First-principles data

compound, space group, system, theory, remark, computed bandgap of the photodiode absorber [eV]
AlHCl2, Immm, "wavelength: 193, thickness: 2000, diameter: 80, bias: 5, gap: HSE06, bands: semilocal", "HSE06, without spin-orbit coupling", -, 5.47
IrBeSbSe2, Pca21, "wavelength: 430, thickness: 500, diameter: 20, bias: 1.2, gap: HSE06, bands: semilocal", "HSE06, with r2SCAN's spin-orbit correction", -, 2.09
CdCN2, R-3m, -, "HSE06, with r2SCAN's spin-orbit correction", -, 3.65
HfMo2O8, P213, "wavelength: 213, thickness: 1000, diameter: 30, bias: 2, gap: HSE06, bands: semilocal", "HSE06, with r2SCAN's spin-orbit correction", -, 4.98
AlN, Pnnm, "wavelength: 193, thickness: 2000, diameter: 80, bias: 5, gap: HSE06, bands: semilocal", "HSE06, without spin-orbit coupling", -, 5.43
spinel In2MgO4, -, "wavelength: 266, thickness: 1200, diameter: 40, bias: 3, gap: HSE06, bands: semilocal", "HSE06, with r2SCAN's spin-orbit correction", -, 3.54
ilmenite SnCdO3, R-3, "wavelength: 355, thickness: 2000, diameter: 80, bias: 5, gap: HSE06, bands: semilocal", "HSE06, with r2SCAN's spin-orbit correction", -, 2.96
Sr2Ga2O5, Ima2, "wavelength: 248, thickness: 2000, diameter: 80, bias: 5, gap: HSE06, bands: semilocal, shift: 0.57", "HSE06, with r2SCAN's spin-orbit correction and a shift set by hand", with an input set by hand, 4.03
Al2ZnGeN4, Pmn21, "wavelength: 193, thickness: 2000, diameter: 80, bias: 5, gap: HSE06, bands: semilocal", "HSE06, with r2SCAN's spin-orbit correction", -, 4.42
Tl4Ge8S3, R-3m, "wavelength: 850, thickness: 1500, diameter: 20, bias: 2, gap: HSE06, bands: hse06", "HSE06, with r2SCAN's spin-orbit correction", -, 0.60
MgGe4S2, R-3m, "wavelength: 850, thickness: 1500, diameter: 30, bias: 3, gap: HSE06, bands: hse06", "HSE06, with r2SCAN's spin-orbit correction", -, 1.13
CrVO4-type InPO4, Cmcm, "wavelength: 193, thickness: 2000, diameter: 80, bias: 5, gap: HSE06, bands: semilocal", "HSE06, with r2SCAN's spin-orbit correction", -, 4.47
InBe2CuSe4, I-42m, "wavelength: 470, thickness: 400, diameter: 20, bias: 0.8, gap: HSE06, bands: semilocal", "HSE06, with r2SCAN's spin-orbit correction", -, 2.17
HfTaN3, R-3, "wavelength: 355, thickness: 2000, diameter: 80, bias: 5, gap: HSE06, bands: semilocal, permittivity: 11.3", "HSE06, with r2SCAN's spin-orbit correction", with an input set by hand, 2.82
Al2GaTlAs4, I-4, "wavelength: 630, thickness: 600, diameter: 10, bias: 0.5, gap: HSE06, bands: semilocal", "HSE06, with r2SCAN's spin-orbit correction", -, 1.29
W2ZrO8, C2/c, "wavelength: 193, thickness: 1200, diameter: 40, bias: 3, gap: HSE06, bands: semilocal", "HSE06, with r2SCAN's spin-orbit correction", -, 5.06
Sn7PbO16, P2, -, "HSE06, with r2SCAN's spin-orbit correction", -, 2.67
Hf3ON3Cl, R-3m, "wavelength: 248, thickness: 2000, diameter: 50, bias: 3, gap: HSE06, bands: semilocal", "HSE06, with r2SCAN's spin-orbit correction", -, 2.95
Bi2Al4InSb3, C2, -, "HSE06, with r2SCAN's spin-orbit correction", -, 1.04
hexagonal Y2O2S, -, "wavelength: 266, thickness: 1000, diameter: 30, bias: 2, gap: HSE06, bands: semilocal", "HSE06, with r2SCAN's spin-orbit correction", -, 4.08
spinel In2CdS4, -, "wavelength: 355, thickness: 2000, diameter: 50, bias: 3, gap: HSE06, bands: semilocal", "HSE06, with r2SCAN's spin-orbit correction", -, 2.24
B1 YN, -, -, "HSE06, with r2SCAN's spin-orbit correction", -, 1.06
BaGe2PN5, P212121, "wavelength: 248, thickness: 2000, diameter: 50, bias: 3, gap: HSE06, bands: semilocal", "HSE06, with r2SCAN's spin-orbit correction", -, 3.83
Ga2PbO5, Cmcm, "wavelength: 355, thickness: 2000, diameter: 80, bias: 5, gap: HSE06, bands: semilocal", "HSE06, with r2SCAN's spin-orbit correction", -, 2.36
GeTe2O8, Cc, "wavelength: 266, thickness: 1200, diameter: 40, bias: 3, gap: HSE06, bands: semilocal", "HSE06, with r2SCAN's spin-orbit correction", -, 3.47
AlInMgO4, P2/m, "wavelength: 213, thickness: 1000, diameter: 30, bias: 2, gap: HSE06, bands: semilocal", "HSE06, with r2SCAN's spin-orbit correction", -, 4.37
K2PdP2, Cmcm, "wavelength: 630, thickness: 500, diameter: 5, bias: 0, gap: HSE06, bands: semilocal", "HSE06, with r2SCAN's spin-orbit correction", -, 1.77
Ga2PSe, P-3m1, "wavelength: 430, thickness: 400, diameter: 20, bias: 0.8, gap: HSE06, bands: semilocal", "HSE06, with r2SCAN's spin-orbit correction", -, 1.39
CdGaAsS, R3m, "wavelength: 530, thickness: 600, diameter: 10, bias: 0.5, gap: HSE06, bands: semilocal", "HSE06, with r2SCAN's spin-orbit correction", -, 1.38
Al2CTe, Pna21, "wavelength: 405, thickness: 400, diameter: 20, bias: 0.8, gap: HSE06, bands: semilocal", "HSE06, with r2SCAN's spin-orbit correction", -, 2.13
InZnKAs2, Pnma, "wavelength: 940, thickness: 600, diameter: 5, bias: 1.2, gap: HSE06, bands: hse06", "HSE06, with r2SCAN's spin-orbit correction", -, 0.85
orthorhombic PbCsCl3, Pnma, "wavelength: 430, thickness: 500, diameter: 20, bias: 1.2, gap: HSE06, bands: semilocal", "HSE06, with r2SCAN's spin-orbit correction", -, 1.97